Computed values

With B2GP-PLYP-D3(BJ)//ωB97X-D3(BJ), we obtain for gaseous CoCp(CO)(NCMe) (name: (acetonitrile)(carbonyl)(cyclopentadienyl)cobalt) (remark: not checked against measurements; spin-contaminated) a vertical photodetachment energy of the anion (loosely associated fragments) of 1.55 eV.
Calculations on gaseous TaI5 (name: tantalum pentaiodide) with CCSD(T)//ωB97X-D3(BJ) (remark: not checked against measurements; this method's vertical and adiabatic electronic energies are in an impossible order, so at least one is poor; probably a little low, as the bonds to iodine come out too short) yield a vertical electron detachment energy of the anion of 2.94 eV.